DFT (r2SCAN) gives BaLaNi2P2 [P-3m1, #164] a R at λ = 450 nm of 31 %, a R at λ = 550 nm of 37 %, a R at λ = 633 nm of 41 % and a R at λ = 650 nm of 44 %. DFT (r2SCAN) gives Sc6Ni2Ag [Immm, #71] a R at λ = 450 nm of 49 %, a R at λ = 550 nm of 52 %, a R at λ = 633 nm of 52 % and a R at λ = 650 nm of 53 %. DFT (r2SCAN) predicts that BaLaRh4 [F-43m, #216] has a R at λ = 450 nm of 47 %, a R at λ = 550 nm of 52 %, a R at λ = 633 nm of 66 % and a R at λ = 650 nm of 68 %. DFT (r2SCAN) predicts that LaPt2Ga [Pnma, #62] has a R at λ = 450 nm of 51 %, a R at λ = 550 nm of 56 %, a R at λ = 633 nm of 55 % and a R at λ = 650 nm of 55 %.